DFT-PBEsol gives Au7Sb3 (space group C2/m) a mean density of states in a window of roughly ±0.4 eV centred on EF of 0.374 states/eV per atom.
DFT-HSE06 gives iron on the gold site in AuAl (space group Pnma) (6.25% Fe-doped) a mean density of states in a window of roughly ±0.4 eV centred on EF of 0.210 states/eV per atom, a spin polarisation near the Fermi level of -4.70 % and a largest local magnetic moment (spin contribution) of 2.439 Bohr magnetons.
DFT (LDA) gives a neutral In vacancy in Ni6In2N (space group Fm-3m) (36-atom cell) (remark: doubtful: the average over energy may be far from the value at the Fermi level itself, and can even change the other way) a mean density of states in a window of roughly ±0.4 eV centred on EF of 0.647 states/eV per atom.
DFT-PBEsol predicts that CaRh3Sn2 (space group P6mm) has a mean density of states in a window of roughly ±0.4 eV centred on EF of 0.533 states/eV per atom.
DFT-HSE06 gives Ga substituting for Al in HfRuCoAl (space group F-43m) (1 in 8) a mean density of states in a window of roughly ±0.4 eV centred on EF of 0.033 states/eV per atom.
HSE06+D3(BJ) gives a neutral titanium monovacancy in TiPt2S2Se4 (space group P-3m1) (supercell size: 36 atoms) (remark: doubtful: the average over energy may be far from the value at the Fermi level itself, and can even change the other way) a mean density of states in a window of roughly ±0.4 eV centred on EF of 0.294 states/eV per atom.
DFT-r2SCAN predicts that Y2PdGa7 (space group P-4m2) has a mean density of states in a window of roughly ±0.4 eV centred on EF of 0.285 states/eV per atom.
SG4 gives TiTaAlC (space group P-6m2) a mean density of states in a window of roughly ±0.4 eV centred on EF of 0.340 states/eV per atom.
optPBE-vdW gives a neutral copper monovacancy in Hf2CuAs4 (space group P-4m2) (supercell size: 28 atoms) a mean density of states in a window of roughly ±0.4 eV centred on EF of 0.246 states/eV per atom.
HISS gives HfTaSi (space group Ima2) a mean density of states in a window of roughly ±0.4 eV centred on EF of 0.379 states/eV per atom.
DFT-PBEsol gives ordered CoGe0.625Si0.375 (space group R3) a mean density of states in a window of roughly ±0.4 eV centred on EF of 0.545 states/eV per atom.
DFT-HSE06 predicts that rhodium on the silicon site in CaF2-type cobalt disilicide (1/16 substitution) has a mean density of states in a window of roughly ±0.4 eV centred on EF of 0.254 states/eV per atom.